Simulation summary

When Mo(CH2CHCHCH2)3* dissociation into Mo(CH2CHCHCH2)2* and CH2CHCHCH2* on Mo(110) is calculated with RPBE//rev-vdW-DF2 (remark: the barrier may be far too high, as the path may not begin at the reactant's lowest pose; no saddle, as the path falls straight to the products), the barrier along the proposed path, relative to the adsorbed reactant is 1.36 eV.
When Co(CO)4(ads) → Co(CO)3(ads) + CO(ads) on CoSi2(111) (Si termination, Co precoverage 5.4 nm⁻²) (periodic surface cell of 1.12 square nanometres) is calculated with rev-vdW-DF2 (remark: this method missed its lab check on clean surfaces' barriers; an adsorbed state may be short-lived; it may split as it lands; the program warned about an electronic state; no saddle, as the path falls straight to the products), the barrier along the proposed path, relative to the adsorbed reactant is 0.00 eV.
We ran RPBE//rev-vdW-DF2 on the reaction cyclo[CH(SiI)CHCHCHCH]* → cyclo[CH(Si)CHCHCHCH]* + I* on Si/Ti-terminated Ti5Si3(0001) (remark: the program warned about an electronic state; no saddle, as the path falls straight to the products; the top lies below the separated reactants or products) and found that its barrier along the proposed path, relative to the adsorbed reactant is -0.15 eV.
We ran optB88-vdW//rev-vdW-DF2 on surface Co(CO)3(NO) splitting into Co(CO)2(NO) and CO, all adsorbed, on Co/Si-terminated CoSi(100) precovered with 4.3 I per nm² (periodic surface cell of 1.17 square nanometres) (remark: the same calculation in rev-vdW-DF2 missed its lab check on clean surfaces' barriers; the surface itself rearranges; an adsorbed state may be short-lived; the barrier may be far too high, as the top wasn't joined to the reactant; no saddle, as the path falls straight to the products) and found that its barrier along the proposed path, relative to the adsorbed reactant is 0.72 eV.
We ran RPBE//rev-vdW-DF2 on SiH2I2* → SiH2I* + I* on Ni/Si-terminated NiSi(111) with 1.9 acac per nm² (1.54 nm² cell, acac: acetylacetonate) (remark: no saddle was found on the path; the reactant is unbound in this method, so this means little) and found that its barrier along the proposed path, relative to the adsorbed reactant is 0.31 eV.
We ran rev-vdW-DF2 on H scission step BH2OC(CH3)(CHC(CH3)(O))* → BHOC(CH3)(CHC(CH3)(O))* + H* on the (211) facet of Ir (remark: this method missed its lab check; a bond is so stretched that an adsorbate may be little more than its pieces; a lower, chelated state may have been missed; the path may not begin at the reactant's pose; no saddle, as the path falls straight to the products) and found that its barrier along the proposed path, relative to the adsorbed reactant is 0.12 eV.
We ran optB88-vdW//rev-vdW-DF2 on the reaction AlI3* → AlI2* + I* on Al-terminated θ-CuAl2(001) precovered with 3.8 (Cp) per nm² (1.83 nm² cell) (remark: the same calculation in rev-vdW-DF2 missed its lab check on clean surfaces' barriers; the surface itself rearranges; the search may have missed a lower arrangement of the layer; no saddle, and the path may rise further) and found that its barrier along the proposed path, relative to the adsorbed reactant is 1.75 eV.
We ran RPBE//rev-vdW-DF2 on the reaction Mo((CH3)3CN)2(N(CH3)2)2* → Mo((CH3)3CN)(N(CH3)2)2* + (CH3)3CN* on Si-terminated tetragonal MoSi2(112) precovered with 4.8 CH3 per nm² (periodic surface cell of 1.65 square nanometres) (remark: the surface itself rearranges; the layer rearranges into a higher form than its reference, and a lower one may exist; getting through the layer probably has a higher barrier; no saddle, and the path may rise further; the reactant is unbound in this method, so this means little) and found that its barrier along the proposed path, relative to the adsorbed reactant is 8.08 eV.
When the reaction Ti(CH3)Cl3* → TiCl3* + CH3* on Al-terminated γ-TiAl(110) precovered with 8.8 Cl per nm² (periodic surface cell of 1.37 square nanometres) is calculated with rev-vdW-DF2 (remark: this method missed its lab check on clean surfaces' barriers; the surface itself rearranges; the layer rearranges into a lower form than its reference; an adsorbed state may be short-lived; the layer has a lower arrangement that the search missed; counts from the reactant's rearranged layer; the top may be too high, as its layer is in a higher form than the reactant's; the search may have missed a lower arrangement of the layer; may include a further rebuilding of the surface; the layer is metastable; no saddle, and the path may rise further), the barrier along the proposed path, relative to the adsorbed reactant is 1.76 eV.
When the splitting of surface-bound AlCl3 into surface-bound AlCl2 and Cl on the Al/Co-terminated (110) face of CoAl already carrying 17.6 adsorbed cobalt atoms per square nanometer (periodic surface cell of 0.91 square nanometres) is calculated with RPBE//rev-vdW-DF2 (remark: may include the slab's own magnetism; an adsorbed state may be short-lived; it may split as it lands; no saddle was found on the path; further bonds break past the saddle), the barrier along the proposed path, relative to the adsorbed reactant is 0.28 eV.